A Si–vacancy defect pair (SiC–VC) in 4H-silicon carbide (P6₃mc, #186) (4H polytype, charge -1, spin 1/2, on the quasi-cubic site of C and the quasi-cubic site of C, about C1 symmetry, nucleus: Si with 3 C at 1.90 to 1.97 Å, with the most spin) was studied in PBEsol on HSE06 geometries, where its net spin on the atom (in its Voronoi cell) equals 0.228 electrons. A Ga atom (bonded to 4 O; 3.30 Å from the defect) at an O vacancy holding one H (charge +1; as H on metal; the missing O was bonded to 2 Ga and 1 Zn; nearest metals Zn at 2.0 Å, Ga at 2.5 Å, Ga at 3.3 Å, In at 3.6 Å and In at 3.7 Å) in low-density non-crystalline InGaZnO₄ (mass density 4.75 g/cm³) was studied in DFT-r2SCAN (remark: such values missed their lab check; a learned potential made the glass; includes a lasting rearrangement of the glass), where its quadrupole coupling C_Q of ⁷¹Ga equals 18.1 MHz and its field-gradient asymmetry η equals 0.82.